Computed values

Formula & Case & Functional & Result \\
\hline
aqueous [Ce(C3H2O4)(H2O)8]⁺ & tricapped trigonal prismatic, doublet, ligand bound by 1 carboxyl O; ligand, in any protonation state: malonate & B3LYP-D4/C-PCM with no outer waters & d(Ce–O_carboxyl) 2.474 Å; shortest Ce–O(water) distance 2.585 Å; greatest cerium–oxygen bond length to an aqua ligand 2.659 Å \\
[Ce(C$_3$H$_3$O$_4$)(OH)(H$_2$O)$_6$]²⁺(aq) & square antiprismatic, singlet, ligand bound by 1 carboxyl O, protonated at carboxyl O; ligand, in any protonation state: malonate & B3LYP-D4/C-PCM with no outer waters & d(Ce–O_carboxyl) 2.288 Å; cerium–hydroxide bond length 2.063 Å; shortest Ce–O(water) distance 2.464 Å; greatest cerium–oxygen bond length to an aqua ligand 2.560 Å \\